Hf2Be2Tl (Cmmm)
functional: r²SCAN
formation enthalpy: -0.2 eV/atom

C15H22O3 (P1, #1)
functional: r2SCAN+rVV10
formation enthalpy: -0.3 eV/atom

TiMnIr2 intermetallic (P4/mmm, #123)
functional: r²SCAN
formation enthalpy: -0.8 eV/atom

HfTeSe (P3m1, #156)
functional: r2SCAN+rVV10
formation enthalpy: -1.3 eV/atom